Crystal; Symmetry; Case; Functional; Remark; Result
GaN (gallium nitride); -; (Sc_{Ga}–Li_{Ga}) defect complex, net spin 3 μB at charge +1 and 2 μB at charge 0; HISS; "the same atoms are lower as another defect; the spin is unsure; such barriers missed their lab check, and real ones can be far lower"; "Marcus capture barrier (electron capture at charge +1) 2.44 eV; classical capture barrier from the configuration-coordinate curves (hole capture at charge 0) 0.05 eV; Marcus capture barrier (hole capture at charge 0) 0.05 eV"
non-polar orthorhombic (Pbcn) HfO2 with Y on 6.25% of the cation sites and compensating vacancies on 1.56% of the O sites; -; clamped to the polar phase's (111) plane at +3% biaxial strain, in its own lowest orientation, one quasi-random Hf30Y2O63 cell; GGA-PBEsol; not checked against measurements; energy relative to the polar Pca21 film 43.1 meV per formula unit
bare C54-TiSi2(001); -; intact adsorbed MoOCl4, coverage 0.64 per nm²; r2SCAN on r2SCAN+rVV10 geometries; "the thin slab distorts; the surface is metastable, as it has a lower form; partly dissociated, with a bond stretched by over 18%; at best metastable, as a reacted form is lower"; work function with the adsorbate 5.22 eV
Pt(111)/Pca2_1-Hf0.5Zr0.5O2(111)/Pt(111) junction in short circuit; -; 6 cation planes thick, ordered alloy, fcc Pt strained to fit the film, abrupt single-domain model, polarization counted from cubic fluorite, with 1/2 O removed and 1/2 N added for each outermost cation at its top interface, polarized toward the top interface; LDA on r2SCAN+rVV10 geometries; "not checked against measurements; an electrode reconstructed"; out-of-plane electric field in the film (negative if it opposes the polarization) -1.2 MV/cm
the reaction COOH* → CO2* + H* on Si-terminated ZrSi2(021) (axes c < a < b); -; -; rev-vdW-DF2; this method missed its lab check; activation barrier from the adsorbed reactant 0.64 eV
MgO (magnesium oxide); -; Zn_{Mg} defect, charge +1, spin 1/2, about D2h symmetry, nucleus: O with 1 Zn at 2.02 Å and 5 Mg at 2.13 to 2.23 Å, with the most spin, mean of 2 alike; HSE; -; "principal ¹⁷O hyperfine value (smallest in size) 12.6 MHz; principal ¹⁷O hyperfine value (middle in size) 12.7 MHz; principal ¹⁷O hyperfine value (largest in size) -103 MHz; core-polarization part of the isotropic ¹⁷O hyperfine coupling 32.7 MHz"
H-Si(100) surface (2×1, 1 H on each dimer atom); -; etch step Br2(g) → Br (held as an anion, near the surface but with no covalent bond to it) + Br (on a further Si and its neighbour Si), with the surface's Si-Si parted (the first reaction of Br2 near the Si-Si dimer bond of (*Si)2(*SiH)SiBr), 1.18 nm² cell; r2SCAN+rVV10; -; Br-Br distance at the transition state (a bond that the reaction breaks) 2.66 Å
PH3 adsorbed on bare Re(0001); -; coverage 0.95 per nm², intact; r2SCAN+rVV10; at best metastable, as a reacted form is lower in r2SCAN+rVV10; "net Bader charge on the adsorbate 0.06 e; work function change on adsorption -0.59 eV"
amorphous In-Ga oxide (In:Ga = 3:1); -; "In atom (bonded to 5 O; 3.29 Å from the defect) at an O vacancy holding one H (charge +1; as H on metal; the missing O was bonded to 4 In; nearest metals In at 1.9 Å, In at 2.3 Å, In at 2.6 Å, In at 2.8 Å and In at 3.3 Å)"; LAK on r2SCAN geometries; "such values missed their lab check, which had only other elements; a learned potential made the glass"; quadrupole coupling C_Q of ¹¹⁵In 140 MHz
Y/Mo co-substituted anatase TiO2 with 2 Y and 1 Mo on the Ti sublattice per 16 f.u.; -; lowest arrangement found, stress-free, space group P1, the ideal anatase cell's axes a ≤ b; DFT-LDA; "the same calculation in r2SCAN+rVV10 missed its lab check; the cell is polar, so this may be a frozen ferroelectric's response"; "soft-mode frequency along a 250 cm-1; soft-mode frequency along b 249 cm-1; soft-mode frequency along c 311 cm-1; soft-mode share of the ionic permittivity along a 0.33; soft-mode share of the ionic permittivity along b 0.41; soft-mode share of the ionic permittivity along c 0.20"
O-O-bond-conserving cleavage of the Si-N bond of Si(OH)3-NHSi(OH)3 by anionic HO2⁻ in water (cluster model of silicon nitride); -; 3 further explicit waters, etchant at 1 mol/L, associative path; PBE0-D3(BJ)/SMD//B3LYP-D4; "this method missed its lab check; ωB97M-V's Si-N barriers are far below those from measured etch rates"; "Gibbs energy barrier at 25 °C (largest rise from the reactants or any minimum reached first) 47.6 kJ/mol; log10 of the Eyring rate per bond in s⁻¹ (25 °C, 1 mol/L of etchant) 4.5"
interstitial H near the interface of SiO2 on relaxed Si0.25Ge0.75(001); -; 1.0 Å into the amorphous SiO2 from interface 2, bonded to 1 Ge + 1 Si at charge +1, bonded to 1 Si at charge -1; HISS; "one site in one model; its depth differs with its charge; the same calculation in HSE06 missed its lab check"; transition level above valence band of Si0.25Ge0.75 (+1/-1) 0.72 eV
a-In–Ga–Zn–O with cation ratio In:Ga:Zn = 5:1:3; -; "O atom (bonded to 3 In and 1 Zn; 2.70 Å from the defect) at an O vacancy (charge +2; the missing O was bonded to 2 In and 2 Zn; nearest metals In at 2.1 Å, Zn at 2.4 Å, In at 2.6 Å, Zn at 2.8 Å and Zn at 2.8 Å)"; r²SCAN; "such values missed their lab check; a learned potential made the glass; includes a lasting rearrangement of the glass"; "quadrupole coupling C_Q of ¹⁷O 2.40 MHz; field-gradient asymmetry η 0.81"
baddeleyite (zirconium dioxide); -; Cr_{Zr} defect, charge -1, spin 3/2, about C1 symmetry, nucleus: O with 3 Zr at 2.08 to 2.14 Å, 2.79 Å from the atom with the most spin; DD-PBE0 on HSE06 geometries; -; "isotropic ¹⁷O hyperfine coupling a -2.94 MHz; axial ¹⁷O hyperfine coupling b (A∥ = a + 2b) -0.99 MHz; quadrupole coupling eQVzz/h of ¹⁷O 1.94 MHz; net spin on the atom (in its Voronoi cell) 0.014 electrons"
SiHMe3 adsorbed on bare monoclinic HfO2(001); -; coverage 0.95 per nm², reacted: split into SiC3H9 (on Hf and O) and H (on Hf), 1 Si-H bond opened; r2SCAN+rVV10; "not checked against measurements; the surface is metastable, as it has a lower form; other products may be lower"; reactive adsorption energy from the gas (negative if exothermic) -2.36 eV
second intermediate state on the reaction path for Zr–O bond rupture by H3PO4 in water-solvated Zr(OH)3-OZr(OH)3 (cluster model for ZrO2); -; "3 further explicit waters, etchant at 1 mol/L, a path on which the metal first binds the new group; at this point: with the bond whole and a new group other than water on the metal"; B3LYP-D4/C-PCM; -; Zr-O distance (bond to the leaving group) 2.190 Å
(101) surface of α-cristobalite SiO2 with 4.9 Q³ silanols per nm²; -; "reaction O-SiH3* + O → O-SiH2* + OH (hydrogen abstraction by a radical; following O-H* + SiH3(NiPr2) → O-SiH3* + HNiPr2; the grafted Si is bonded to one O of the surface), 1.63 nm² cell"; HSE06-D3(BJ)//r2SCAN+rVV10; -; "calculated gap of the thin slab with its surface states (before the step) 7.51 eV; highest occupied level of the slab (before the step, relative to vacuum) -8.85 eV; lowest unoccupied level of the slab (before the step, relative to vacuum) -1.34 eV; calculated gap of the thin slab with its surface states (after the step, with any gaseous product gone) 3.08 eV; highest occupied level of the slab (after the step, with any gaseous product gone, relative to vacuum) -6.02 eV; lowest unoccupied level of the slab (after the step, with any gaseous product gone, relative to vacuum) -2.93 eV"
Ge(100)-(2×1), with one OH and one H on each dimer, and every OH on the same side of the row; -; "C atom (in C4H10AlO; bonded to 3 H and Al) of the adsorbed product of the step O-H* + AlMe2(OiPr) → O-AlMe(OiPr)* + CH4, coverage 0.78 per nm²"; r2SCAN ΔSCF on r2SCAN+rVV10 geometries; "its lab check passed, but had no case like this; the product may have lower forms"; core-level C 1s binding energy (from the vacuum level of the adsorbate-free surface, calibrated to one measured line) 288.09 eV
gas-phase ligand-exchange reaction WH2(O)F2 + SiH4 → WH3(O)F + SiH3F; -; -; transition-state theory with Eckart tunneling on ωB97M-V//ωB97X-D3(BJ) (ωB97X-V for some structures); not checked against measurements; "log10 of the reaction probability per collision (100 °C, high-pressure limit) -10.1; log10 of the reaction probability per collision (200 °C, high-pressure limit) -8.9; log10 of the reaction probability per collision (300 °C, high-pressure limit) -8.0; log10 of the reaction probability per collision (400 °C, high-pressure limit) -7.5"
4H-silicon carbide; P63mc; Sc_{C} defect, 4H polytype, hexagonal (h) C site, charge +3, 2 unpaired electrons, Sc relaxed off the site, like an interstitial beside a vacancy; HSE; from a small supercell, whose images affect the defect strongly; "distance from Sc to C (the 2 nearest C among the neighbors of Sc and of its starting site) 2.17 Å; stretching force constant between Sc and C (the 2 nearest C among the neighbors of Sc and of its starting site) 8.1 eV/Å²; distance from Sc to Si (the nearest Si among the neighbors of Sc and of its starting site) 2.31 Å; stretching force constant between Sc and Si (the nearest Si among the neighbors of Sc and of its starting site) 14.2 eV/Å²; distance from Sc to C (the 3rd to 4th nearest C among the neighbors of Sc and of its starting site) 2.42 Å; stretching force constant between Sc and C (the 3rd to 4th nearest C among the neighbors of Sc and of its starting site) 2.4 eV/Å²"
cubic dysprosia; -; Br_{O} defect, with the pure elements as reservoirs; r2SCAN with HSE06 band edges; "not converged with the cell's size; the guest's 4f shell is frozen; not checked against measurements"; "formation energy with Fermi level in mid gap 3.99 eV; most stable charge with Fermi level in mid gap 1 e"
Ru substituting for Al at the Σ3 (112)[1-10] symmetric tilt grain boundary in L12 Al3Sc; -; most stable site, one solute atom per 1.64 nm²; r²SCAN; -; "shortest Ru-Al distance from the solute 2.56 Å; shortest Ru-Sc distance from the solute 2.73 Å; Bader charge of the Ru solute -3.25 e; Voronoi volume of the Ru solute 14.9 Å³"
the gas-phase protolysis IrF5I + HI → IrF4I2 + HF; -; -; ωB97X-D3(BJ); -; "transition-state entropy at 298 K and 1 bar (relative to the separated reactants, quartet path, step 2 of 2) -126.6 J/(mol K); zero-point contribution to the transition-state enthalpy (relative to the separated reactants, quartet path, step 2 of 2) 11.4 kJ/mol"
Zr diffusion along the Σ9 (221)[1-10] symmetric tilt grain boundary in fcc Cu; -; -; RPBE; the same calculation in r2SCAN missed its lab check; activation energy including any defect formation (along [1-10]) 0.83 eV
hexagonal AlN (aluminum nitride); P63mc; recoil event initiated on the aluminum sublattice, wurtzite structure, bonded to 4 N, 192-atom cell at 0 K, kicked about 3° off [0001], 3° from pointing at a bonded neighbour, on a line that passes 0.1 Å from the N atom 1.9 Å ahead, one trajectory after a recoil of 106 eV; r2SCAN molecular dynamics; -; "distance of the struck atom from its site (at 35.84 fs) 2.24 Å; distance of the struck atom from its site (at 53.49 fs) 2.40 Å; distance of the struck atom from its site (at 81.05 fs) 2.62 Å; distance of the struck atom from its site (at 120.6 fs) 3.40 Å; distance of the struck atom from its site (at 181.21 fs) 4.09 Å; distance of the struck atom from its site (at 270.32 fs) 3.41 Å"
gas-phase ligand exchange Ti(CH3)2Cp2 + BH3 → TiH(CH3)Cp2 + BH2CH3; -; -; ωB97M-V//ωB97X-D3(BJ); not checked against measurements; "reaction enthalpy at 298 K -48.1 kJ/mol; Gibbs energy of reaction at 100 °C and 1 bar -63.2 kJ/mol; Gibbs energy of reaction at 200 °C and 1 bar -67.0 kJ/mol; Gibbs energy of reaction at 300 °C and 1 bar -70.7 kJ/mol; Gibbs energy of reaction at 400 °C and 1 bar -74.3 kJ/mol"
Pt(111) with 0.25 ML O in fcc hollow sites (2×2); -; etch step HCl(g) → Cl (on 1 Pt) + H (on 1 O) (HCl splitting its H-Cl bond, starting over Pt and O), 1.07 nm² cell; rev-vdW-DF2//r2SCAN+rVV10; "not checked against measurements; its electronic state is in doubt"; "adsorption energy before reaction (negative if bound) -0.35 eV; reaction energy (from the separated reactants to the product) -0.87 eV"
a-In–Ga–Zn–O with cation ratio In:Ga:Zn = 10:1:1; -; In atom (bonded to 6 O at 2.05 to 2.40 Å), defect-free, quenched sample 7; r²SCAN; "such values missed their lab check, which had only other elements; a learned potential made the glass"; "quadrupole coupling C_Q of ¹¹⁵In -375 MHz; field-gradient asymmetry η 0.59"
dissociation SiH3CH3* → SiH2CH3* + H* on the mixed Ni/Si-terminated NiSi(111) surface precovered with 1.9 dmap per nm²; -; 1.54 nm² cell, dmap: 1-dimethylamino-2-propoxide; r2SCAN+rVV10//rev-vdW-DF2; "the same calculation in rev-vdW-DF2 missed its lab check on clean surfaces' barriers; the layer has a lower arrangement that the search missed; the saddle has no imaginary mode on a rigid slab; the barrier may be too low, as DFT didn't follow the whole path; the clean surface's cell may differ in width; the top lies below the separated reactants or products"; energy of the transition state less that on the clean surface, both relative to the gas -0.11 eV
free-standing (101)-oriented anatase TiO2 film (I41/amd, 6 cation layers thick); -; 2×1 cell, bare, doped with 2 N for O and 1 O vacancy per 39 Å² cell, dopants in the outermost cation layer; PBEsol on r2SCAN+rVV10 geometries; the same calculation in r2SCAN+rVV10 missed its lab check; segregation energy from the film's middle (negative if favorable) -0.080 eV per N
the reaction Al(CH3CH(CH2)CH3)Cl2* → Al(CH3CH(CH2)CH3)Cl* + Cl* on Al/Ru-terminated RuAl(110); -; -; optB88-vdW//rev-vdW-DF2; the same calculation in rev-vdW-DF2 missed its lab check; "activation barrier from the adsorbed reactant 0.24 eV; energy of the transition state relative to the gas-phase reactant -2.34 eV"
Mg at the Σ3 (112)[1-10] symmetric tilt grain boundary in fcc Ir; -; one solute atom per 0.72 nm²; GGA-PBEsol; the same calculation in r2SCAN missed its lab check; segregation energy from a substitutional site in bulk Ir (negative if bound) (most stable site) -0.09 eV